Formula  System  Method  Remark  ω_harm (intensity-weighted mean) [cm⁻¹]
bare (0001) surface of β-Si3N4  band of the symmetric C-H stretch of CH3 bonded to C (3 modes per cell) at the reacting site after the step Hf(NEtMe)4 → Hf(NEtMe)3* + NEtMe*, 1.5 nm² supercell  GGA-PBEsol  such values missed their lab check in r2SCAN+rVV10; the product may have lower forms  2946